r²SCAN+rVV10 gives the reaction O-Mg(C5H5)* + H2 → O-MgH* + CpH (co-reactant's ligand exchange; following O-H* + MgCp2 → O-Mg(C5H5)* + CpH; the grafted Mg is bonded to one O and one OH of the surface) on (101) surface of α-cristobalite SiO$_2$ with 4.9 Q³ silanols per nm² (1.63 nm² cell) a product bond length r(Mg–H) for the newly formed bond of 1.74 Å.